MnCrO4 (space group Cmcm) was studied in spin-polarised G0W0 from r2SCAN, where its E(lowest empty d) − E_CBM (G0W0, r2SCAN starting point) equals 0.00 eV.